Computed values

gas-phase adduct of Hf(OH)I3 with H2O preceding protonolysis to Hf(OH)2I2 and HI, total electron spin 0
functional: PW6B95-D3(BJ)//ωB97X-D3(BJ)
remark: not checked against measurements
ΔH(298 K) relative to separated reactants: -62.4 kJ/mol

monoclinic (P21/c) HfO2 with Mg on 6.25% of the cation sites and W on 6.25% of the cation sites, stress-free, one quasi-random Hf28Mg2W2O64 cell
functional: r²SCAN
remark: not checked against measurements
computed bandgap (counting any defect levels): 2.79 eV

amorphous indium gallium zinc oxide with an atomic ratio of In:Ga:Zn = 10:1:1, In atom (bonded to 5 O; 2.47 Å from the defect) at interstitial H (charge -1; as a hydroxyl; nearest metals In at 2.3 Å, Zn at 2.4 Å, In at 2.5 Å, In at 2.7 Å and In at 2.9 Å)
functional: HSE06 on r2SCAN geometries
remark: such values missed their lab check, which had only other elements; a learned potential made the glass; it may ionize in a larger cell; metals trap two of the electrons, and in HSE06 such forms are almost never as stable as charge +1; includes a lasting rearrangement of the glass
¹¹⁵In quadrupole coupling C_Q (eQV_zz/h): -72 MHz

amorphous gallium zinc oxide with an atomic Ga:Zn ratio of 5:1, O atom (bonded to 3 Ga and 1 Zn; 3.19 Å from the defect) at interstitial H (charge -1; as a hydroxyl; nearest metals Zn at 2.5 Å, Ga at 2.5 Å, Zn at 2.6 Å, Ga at 2.8 Å and Ga at 3.0 Å)
functional: HSE06 on r2SCAN geometries
remark: such values missed their lab check; a learned potential made the glass; metals trap two of the electrons
¹⁷O C_Q: -2.76 MHz

reaction Mo(CH2CHCH2)Cp(CO)2* → Mo(CH2CCH2)Cp(CO)2* + H* on Mo(321) precovered with 1.8 CH2CHCH2 per nm², A = 1.67 nm²
functional: harmonic transition-state theory on optB88-vdW//rev-vdW-DF2
remark: the same calculation in rev-vdW-DF2 missed its lab check on clean surfaces' barriers; the layer rearranges into a higher form than its reference, and a lower one may exist; an adsorbate's ring lies on the surface, and has nearly left its metal; the search may have missed a lower arrangement of the layer; may be too fast, as any rise to the separated fragments isn't counted
200 °C forward rate constant, log10(k/s⁻¹): 3.8
300 °C forward rate constant, log10(k/s⁻¹): 5.6
400 °C forward rate constant, log10(k/s⁻¹): 6.8

4H-SiC, complex of a C monovacancy and a vanadium substitutional on Si, on the hexagonal site of C and the quasi-cubic site of Si, magnetic moment 0 μB at charge -1 and 1 μB at charge -2, metastable configuration at charge -1
functional: HSE06
remark: may be a broken-symmetry spin state; a lower electronic state was found
ε(-/2-) − E_v: 2.22 eV
E_c − ε(-/2-): 0.92 eV

the reaction Ni(Me-amd)2(g) + 8 H2O(g) → Ni(s) + 4 CO2(g) + 4 HCN(g) + 15 H2(g), Me-amd: N,N'-dimethylacetamidinate
functional: ωB97M-V with measured sublimation enthalpies
remark: this method missed its lab check
ΔH_rxn(298 K): 8.23 eV

missing In atom near the interface of Al2O3 on In0.5Ga0.5As(001) terminated by cations, 9.3 Å into the In0.5Ga0.5As from interface 2, the lower cation-terminated (001) face of In0.5Ga0.5As against Al2O3, at a site bonded to 4 As
functional: TASK
remark: one site in one model; one charge is only metastable; the defect moves or rebonds away from this site; not converged with the cell's size; the same calculation in HSE06 missed its lab check
(0/-1) charge transition level above the VBM of In0.5Ga0.5As: -0.23 eV

amorphous Ga-Zn oxide (Ga:Zn = 1:2), O atom (bonded to 3 Zn; 3.14 Å from the defect) at an O vacancy holding one H (charge +1; as H on metal; the missing O was bonded to 1 Ga and 3 Zn; nearest metals Zn at 1.8 Å, Zn at 1.9 Å, Zn at 2.8 Å, Ga at 3.0 Å and Zn at 3.2 Å)
functional: HSE06 on r2SCAN geometries
remark: such values missed their lab check; a learned potential made the glass; includes a lasting rearrangement of the glass; the sign means little, as η is near 1
¹⁷O C_Q: 4.21 MHz

fluorinated monoclinic HfO2(-111) surface at a F coverage of 18.3 nm⁻², reaction Hf* + 4 F* + 2 Htfac(g) → Hf vacancy + HfF2(tfac)2(g) + 2 HF(g) (tfac = trifluoroacetylacetonate) at a top Hf atom (originally bonded to 6 F; already out on the surface, 6.3 Å from its lattice site), 1.31 nm² cell of a rebuilt version of the surface
functional: RPBE//r2SCAN+rVV10
remark: r2SCAN+rVV10 missed its lab check on which materials etch; the surface has many rebuilt forms, and lower ones may exist; the surface is metastable, as it has a lower form
net reaction energy per atom removed: 1.22 eV

bare CoSi2(111), ending in a Si-Co-Si trilayer, Si atom (in Br2Si; bonded to 2 Br, and to Co and Si of the surface) of reacted SiBr4 (split into Br2Si (on Co and Si) and 2 × Br (on Co and Si)), coverage 0.91 per nm²
functional: r2SCAN+rVV10
remark: other products may be lower
shortest Si–Br bond length: 2.22 Å
d_max(Si–Br): 2.27 Å
Si–Co bond length to the surface: 2.23 Å
bond length from adsorbate Si to surface Si: 2.37 Å
vertical offset Δz from the highest non-H atom of the pre-adsorption surface: 1.7 Å

SrO-terminated tetragonal SrTiO3 (001), bare before modification, with 0.8 O/nm² substituted by 2 Br each, removal of one surface atom as SrBr2(g), cell area 1.21 nm²
functional: HSE06//r2SCAN+rVV10
remark: not checked against measurements; an upper bound
minimum removal energy over the sites sampled, any ligands coming from the surface: 5.20 eV